Calculations on CoMnNi (I4mm, tetragonal) with MEAM (force field) yield a C44 of 85.93 GPa, a highest zone-center phonon frequency of the computed cell of 258.6 cm-1, a polycrystalline Poisson's ratio ν (Hill average) of 0.327, a longitudinal wave speed cL in a polycrystal of 5.685 km/s, a transverse wave speed cT in a polycrystalline solid of 2.882 km/s and a Debye temperature ΘD from the average sound velocity of 427.7 K.

Calculations on Cu2InS4Tl (I-4, tetragonal) with PET-OMat-S (machine-learned potential) yield a C44 of 34.58 GPa, a highest zone-center phonon frequency of the computed cell of 289.0 cm-1, a polycrystalline Poisson's ratio ν (Hill average) of 0.325, a longitudinal wave speed cL in a polycrystal of 4.118 km/s, a transverse wave speed cT in a polycrystalline solid of 2.099 km/s and a Debye temperature ΘD from the average sound velocity of 248.6 K.

Calculations on As2CrNbW2 (P4mm, tetragonal) with PET-OMat-S (machine-learned potential) yield a C44 of 81.95 GPa and a highest zone-center phonon frequency of the computed cell of 268.5 cm-1.

With PET-OMAD-S (machine-learned potential), we obtain for In3PSb2 (P3m1) a C44 of 18.27 GPa and a highest zone-center phonon frequency of the computed cell of 291.5 cm-1.

Calculations on ordered Mo0.5W0.5AlN2 (P3m1, trigonal) (superlattice period 1 + 1) with SevenNet-l3i5 (machine-learned potential) yield a C44 of 42.00 GPa.

Calculations on ordered HfSi0.5Ge0.5O4 (I-4, tetragonal) with SevenNet-l3i5 (machine-learned potential) yield a C44 of 72.48 GPa, a highest zone-center phonon frequency of the computed cell of 813.5 cm-1, a polycrystalline Poisson's ratio ν (Hill average) of 0.324, a longitudinal wave speed cL in a polycrystal of 6.602 km/s, a transverse wave speed cT in a polycrystalline solid of 3.370 km/s and a Debye temperature ΘD from the average sound velocity of 518.1 K.

Calculations on BiPSc2 (R-3m, rhombohedral) with PET-OMat-S (machine-learned potential) yield a C44 of 37.21 GPa, a highest zone-center phonon frequency of the computed cell of 318.8 cm-1, a polycrystalline Poisson's ratio ν (Hill average) of 0.355, a longitudinal wave speed cL in a polycrystal of 4.170 km/s, a transverse wave speed cT in a polycrystalline solid of 1.977 km/s and a Debye temperature ΘD from the average sound velocity of 234.3 K.

Calculations on GaN3Y2 (P-3m1, trigonal) with PET-OMAD-S (machine-learned potential) yield a C44 of 60.39 GPa and a highest zone-center phonon frequency of the computed cell of 586.4 cm-1.

Calculations on ordered Hg0.5Zn0.5Se0.5S0.5 (R3m, rhombohedral) (superlattice period 1 + 1) with PBEsol+D3 (remark: doubtful) yield a C44 of 12.72 GPa, a polycrystalline Poisson's ratio ν (Hill average) of 0.390, a longitudinal wave speed cL in a polycrystal of 3.553 km/s, a transverse wave speed cT in a polycrystalline solid of 1.507 km/s and a Debye temperature ΘD from the average sound velocity of 176.8 K.

Calculations on Bi2Cu2InPd2Sn (P3m1, trigonal) (superlattice period 1 + 1) with PET-MAD-S 1.6 (machine-learned potential) yield a C44 of 38.67 GPa, a polycrystalline Poisson's ratio ν (Hill average) of 0.370, a longitudinal wave speed cL in a polycrystal of 3.452 km/s, a transverse wave speed cT in a polycrystalline solid of 1.566 km/s and a Debye temperature ΘD from the average sound velocity of 191.9 K.

Calculations on ordered In0.5Ga0.5P0.5Sb0.25As0.25 (P3m1, trigonal) (superlattice period 1 + 1) with PET-MAD-S 1.6 (machine-learned potential) yield a C44 of 24.67 GPa, a highest zone-center phonon frequency of the computed cell of 342.8 cm-1, a polycrystalline Poisson's ratio ν (Hill average) of 0.284, a Vickers hardness predicted by an empirical model of 4.444 GPa, a longitudinal wave speed cL in a polycrystal of 4.387 km/s and a transverse wave speed cT in a polycrystalline solid of 2.408 km/s.

Calculations on BaO6SnSrTa (P4/mmm, tetragonal) (superlattice period 2 + 2) with MACE-MPA-0 (machine-learned potential) yield a C44 of 59.23 GPa, a polycrystalline Poisson's ratio ν (Hill average) of 0.213, a longitudinal wave speed cL in a polycrystal of 5.127 km/s, a transverse wave speed cT in a polycrystalline solid of 3.096 km/s and a Debye temperature ΘD from the average sound velocity of 417.5 K.

Calculations on ordered CdS0.5Te0.25Se0.25 (P-4m2, tetragonal) (superlattice period 1 + 1) with DFT (PBEsol) yield a C44 of 20.63 GPa.

With MACE-MPA-0 (machine-learned potential), we obtain for HfO3Zn (R-3c, rhombohedral) a C44 of 92.18 GPa, a highest zone-center phonon frequency of the computed cell of 723.2 cm-1, a polycrystalline Poisson's ratio ν (Hill average) of 0.299, a longitudinal wave speed cL in a polycrystal of 6.134 km/s, a transverse wave speed cT in a polycrystalline solid of 3.287 km/s and a Debye temperature ΘD from the average sound velocity of 476.5 K.

With PET-OMat-S (machine-learned potential), we obtain for ordered AlP0.5As0.25Sb0.25 (I-4, tetragonal) a C44 of 50.71 GPa, a highest zone-center phonon frequency of the computed cell of 407.8 cm-1, a polycrystalline Poisson's ratio ν (Hill average) of 0.263, a Vickers hardness predicted by an empirical model of 5.833 GPa, a longitudinal wave speed cL in a polycrystal of 6.099 km/s and a transverse wave speed cT in a polycrystalline solid of 3.459 km/s.

With PET-MAD-S 1.6 (machine-learned potential), we obtain for N6NbTi2WZr2 (P3m1, trigonal) (superlattice period 1 + 1) a C44 of 164.8 GPa.

With PET-OMAD-S (machine-learned potential), we obtain for CuAu-ordered GaP0.5As0.5 a C44 of 53.20 GPa, a polycrystalline Poisson's ratio ν (Hill average) of 0.261, a Vickers hardness predicted by an empirical model of 6.121 GPa, a longitudinal wave speed cL in a polycrystal of 5.130 km/s, a transverse wave speed cT in a polycrystalline solid of 2.916 km/s and a Debye temperature ΘD from the average sound velocity of 347.8 K.

Calculations on N2NbTi (P-3m1, trigonal) with MACE-MPA-0 (machine-learned potential) yield a C44 of 125.7 GPa, a highest zone-center phonon frequency of the computed cell of 518.8 cm-1, a polycrystalline Poisson's ratio ν (Hill average) of 0.294, a longitudinal wave speed cL in a polycrystal of 8.980 km/s, a transverse wave speed cT in a polycrystalline solid of 4.853 km/s and a Debye temperature ΘD from the average sound velocity of 738.9 K.

With PET-OMAD-S (machine-learned potential), we obtain for CdHgZn2S2Se2 (P3m1) (1 + 1 superlattice) a C44 of 17.73 GPa, a polycrystalline Poisson's ratio ν (Hill average) of 0.347, a longitudinal wave speed cL in a polycrystal of 3.876 km/s, a transverse wave speed cT in a polycrystalline solid of 1.878 km/s and a Debye temperature ΘD from the average sound velocity of 219.0 K.

Calculations on YInN2 (R-3m) with PET-MAD-S 1.6 (machine-learned potential) yield a C44 of 67.32 GPa, a highest zone-center phonon frequency of the computed cell of 569.7 cm-1, a polycrystalline Poisson's ratio ν (Hill average) of 0.302, a longitudinal wave speed cL in a polycrystal of 6.461 km/s, a transverse wave speed cT in a polycrystalline solid of 3.442 km/s and a Debye temperature ΘD from the average sound velocity of 480.8 K.

Calculations on Co2Cu2AlIn (P3m1) (1 + 1 superlattice) with SevenNet-0 (machine-learned potential) yield a C44 of 45.91 GPa, a polycrystalline Poisson's ratio ν (Hill average) of 0.358, a longitudinal wave speed cL in a polycrystal of 4.919 km/s, a transverse wave speed cT in a polycrystalline solid of 2.314 km/s and a Debye temperature ΘD from the average sound velocity of 322.7 K.

With MACE-MPA-0 (machine-learned potential), we obtain for ordered In0.5Al0.5P0.5Sb0.5 (P3m1, trigonal) a C44 of 22.33 GPa, a highest zone-center phonon frequency of the computed cell of 397.9 cm-1, a polycrystalline Poisson's ratio ν (Hill average) of 0.310, a Vickers hardness predicted by an empirical model of 3.833 GPa, a longitudinal wave speed cL in a polycrystal of 4.607 km/s and a transverse wave speed cT in a polycrystalline solid of 2.416 km/s.

With MACE-MPA-0 (machine-learned potential), we obtain for ordered TiTa0.5Nb0.5Ru2 (P4/mmm, tetragonal) (superlattice period 1 + 1) a C44 of 54.04 GPa.

With PET-OMat-S (machine-learned potential), we obtain for AlCoCuV (P4mm, tetragonal) a C44 of 123.2 GPa, a highest zone-center phonon frequency of the computed cell of 319.9 cm-1, a polycrystalline Poisson's ratio ν (Hill average) of 0.314, a longitudinal wave speed cL in a polycrystal of 5.982 km/s, a transverse wave speed cT in a polycrystalline solid of 3.114 km/s and a Debye temperature ΘD from the average sound velocity of 448.5 K.

With PET-OMat-S+D3(BJ) (machine-learned potential), we obtain for BrPZn2 (P3m1, trigonal) a C44 of 3.35 GPa and a highest zone-center phonon frequency of the computed cell of 352.6 cm-1.

Calculations on Zr2SSe3 (P3m1) with PBE+D3(BJ) yield a C44 of 14.36 GPa and a polycrystalline Poisson's ratio ν (Hill average) of 0.211.

With MACE-MPA-0 (machine-learned potential), we obtain for ordered HgSe0.5S0.5 (P3m1, trigonal) a C44 of 10.98 GPa and a highest zone-center phonon frequency of the computed cell of 219.3 cm-1.

Calculations on AsCCsSc2 (P4mm, tetragonal) with PET-OMAD-S (machine-learned potential) yield a C44 of 3.04 GPa, a highest zone-center phonon frequency of the computed cell of 406.7 cm-1 and a polycrystalline Poisson's ratio ν (Hill average) of 0.325.

Calculations on BaSrZrSnO6 (P4/mmm) (2 + 2 superlattice) with MACE-MPA-0+D3(BJ) (machine-learned potential) yield a C44 of 75.05 GPa, a polycrystalline Poisson's ratio ν (Hill average) of 0.254, a longitudinal wave speed cL in a polycrystal of 6.581 km/s, a transverse wave speed cT in a polycrystalline solid of 3.780 km/s and a Debye temperature ΘD from the average sound velocity of 513.2 K.

Calculations on GeSSe (P3m1) with PET-MAD-S 1.6+D3(BJ) (machine-learned potential) yield a C44 of 8.42 GPa, a highest zone-center phonon frequency of the computed cell of 362.0 cm-1 and a polycrystalline Poisson's ratio ν (Hill average) of 0.287.